When MgGeP2 (Pna21) is calculated with DFT-PBE, the electron effective mass is 0.45 electron masses.